DFT results

- V2MnIr in F-43m: r²SCAN d_NN(Mn–Ir) 2.61 Å, nearest-neighbour spacing d(V–V) 2.61 Å
- ScZrV2Sb2 in I4mm: r²SCAN d_NN(V–Sb) 2.80 Å, d_NN(Zr–Sb) 2.90 Å, d_NN(Sc–Sb) 2.91 Å
- B2 PdCu in Pm-3m: r²SCAN d_NN(Pd–Cu) 2.58 Å
- Li3UNp2S6 in C2/m: r²SCAN d_NN(Li–S) 2.77 Å, d_NN(U–S) 2.80 Å, d_NN(Np–S) 2.81 Å
- NdI2Br in C2/m: r2SCAN+rVV10 d_NN(Nd–Br) 2.90 Å, d_NN(Nd–I) 3.12 Å
- C14H26CoO6 in P-1: r2SCAN+rVV10 d_NN(H–O) 0.99 Å, d_NN(H–C) 1.08 Å, d_NN(C–O) 1.27 Å, d_NN(Co–O) 2.00 Å
- Rb3WH7 in Fmm2: r²SCAN d_NN(W–H) 1.77 Å, d_NN(Rb–H) 2.72 Å
- Pd3Bi in Pmmn: r²SCAN nearest-neighbour spacing d(Pd–Pd) 2.86 Å, d_NN(Pd–Bi) 2.87 Å
- CsBiIn2I6 in R3: r2SCAN+rVV10 d_NN(Bi–I) 3.05 Å, d_NN(In–I) 3.27 Å, d_NN(Cs–I) 3.82 Å
- Fe4Pd7Pt in P-1: r²SCAN d_NN(Fe–Pd) 2.58 Å, d_NN(Fe–Pt) 2.70 Å
- WRh3Pt in P-1: r²SCAN nearest-neighbour spacing d(Rh–Rh) 2.65 Å, d_NN(W–Rh) 2.67 Å, d_NN(W–Pt) 2.68 Å
- ordered Ba0.5Sr0.5Al2 in F-43m: r²SCAN nearest-neighbour spacing d(Al–Al) 2.96 Å, d_NN(Ba–Al) 3.48 Å, d_NN(Sr–Al) 3.48 Å
- C20H14F2N2 in P2_1/c: r2SCAN+rVV10 d_NN(C–H) 1.08 Å, d_NN(C–N) 1.28 Å, d_NN(C–F) 1.35 Å, nearest-neighbour spacing d(C–C) 1.38 Å
- MgRhSn in F-43m: r²SCAN d_NN(Mg–Rh) 2.69 Å, d_NN(Rh–Sn) 2.69 Å
- Cs2KMnI6 in P-3m1: r2SCAN+U+rVV10 d_NN(Mn–I) 2.86 Å, d_NN(K–I) 3.39 Å, d_NN(Cs–I) 3.92 Å
- MoSnSb in Fddd: r²SCAN d_NN(Mo–Sb) 2.75 Å, nearest-neighbour spacing d(Sn–Sn) 2.89 Å
- ordered Cs0.5K1.5TlCl3 in C2/m: r2SCAN+rVV10 d_NN(K–Cl) 3.05 Å, d_NN(Tl–Cl) 3.17 Å, d_NN(Cs–Cl) 3.35 Å
- Y2Mg2In in R-3m: r²SCAN nearest-neighbour spacing d(Mg–Mg) 3.03 Å, d_NN(Y–In) 3.18 Å
- Rb3DyBi2Te6 in C2/m: r2SCAN+rVV10 d_NN(Dy–Te) 3.10 Å, d_NN(Bi–Te) 3.15 Å, d_NN(Rb–Te) 3.62 Å
- Y4AlTe3 in Cmmm: r2SCAN+rVV10 d_NN(Y–Al) 2.91 Å, d_NN(Y–Te) 3.07 Å
- SrRh6Sb3As in P-6m2: r²SCAN d_NN(Rh–As) 2.54 Å, d_NN(Rh–Sb) 2.61 Å, d_NN(Sr–Sb) 3.19 Å
- Cu4InGa in F-43m: r²SCAN nearest-neighbour spacing d(Cu–Cu) 2.44 Å, d_NN(Cu–Ga) 2.87 Å, d_NN(Cu–In) 2.87 Å
- Li4SmY3Te8 in R-3m: r2SCAN+rVV10 d_NN(Li–Te) 3.01 Å, d_NN(Y–Te) 3.08 Å, d_NN(Sm–Te) 3.11 Å
- Fe2CoSn3 in Cmmm: r²SCAN d_NN(Co–Sn) 2.65 Å, nearest-neighbour spacing d(Fe–Fe) 2.65 Å, d_NN(Fe–Sn) 2.65 Å